amorphous InGaZnO4 (cooled at 3 K/ps), In atom (bonded to 6 O; 3.67 Å from the defect) at an O vacancy (charge +2; the missing O was bonded to 1 In and 2 Ga; nearest metals Ga at 2.2 Å, In at 2.5 Å, Ga at 2.7 Å, Ga at 3.2 Å and In at 3.7 Å)
functional: r2SCAN meta-GGA
remark: such values missed their lab check, which had only other elements; a learned potential made the glass; includes a lasting rearrangement of the glass
¹¹⁵In quadrupolar coupling constant C_Q: -189 MHz
quadrupolar asymmetry parameter η_Q: 0.76

dissociation of adsorbed SiClN(CH3)2 into adsorbed N(CH3)2 and SiCl on the Si-terminated C54 TiSi2(111) surface
functional: rev-vdW-DF2
remark: not checked against measurements
ΔE_rxn (species adsorbed separately): 0.14 eV

the gas-phase dissociative electron attachment e⁻ + SiMe(OH) → Si(OH) + CH3⁻
functional: r2SCAN-D4//ωB97X-D3(BJ)
remark: not checked against measurements
minimum energy thermochemically required for the reaction at 0 K: 3.06 eV

Si DB with three O nearest neighbours near the interface of SiO2/4H-SiC, polar faces, 4.6 Å into the amorphous SiO2 from interface 1, the Si face, (0001), of 4H-SiC against SiO2, total charge 0, reaction: Si• + HF → Si-F + H
functional: r2SCAN+rVV10 + transition-state theory with a kT/h prefactor
remark: one path at one site in one model; the released atom ends up bonded, not free; an end point may not be fully relaxed; more than one step, with one saddle converged; the reactants have a lower arrangement; not checked against measurements
base-10 logarithm of the zero-point-corrected forward rate in s⁻¹ at 125 °C: 4.4
base-10 logarithm of the zero-point-corrected forward rate in s⁻¹ at 400 °C: 8.1